Q: What does r²SCAN+rVV10 give for the reaction Ga-O-H* + Zr(NMe2)4 → Ga-O-Zr(NMe2)3* + HNMe2 (next cycle's ligand exchange; following O-H* + GaMe3 → O-GaMe2* + CH4 and then O-GaMe2* + H2O → O-GaMe(OH)* + CH4 and then O-GaMe(OH)* + H2O → O-Ga(OH)2* + CH4; the grafted Ga is bonded to one O and one OH of the surface) on (101)-oriented alpha-cristobalite SiO2 with a silanol number of 4.9 OH/nm2 (all single silanols) (1.63 nm² cell) (remark: not checked against measurements; includes a rearrangement of the surface; the starting surface has a lower form)?
A: The pre-reaction adsorption energy (negative = energetically favorable) is -2.45 eV.